formula & symmetry & method & computed band gap [eV] \\
\hline
MnCu6La4S10 & P-1, no. 2 & HSE & 2.52 \\
CuPO3F·2H2O & P21/c, no. 14 & HSE & 4.36 \\
FeCrCaP2 & I-4m2, no. 119 & HSE & 0.00 \\
Pu2CuCaO8 & Cmmm, no. 65 & HSE & 2.23 \\
Zr2KF8 & C2/m, no. 12 & HSE & 0.00 \\
BaGaP2O8 & C2/m, no. 12 & HSE & 0.00 \\
SnRhPtO6 & P42nm, no. 102 & HSE & 1.42 \\
sanguite (CuKCl3) & - & r2SCAN+U & 1.61 \\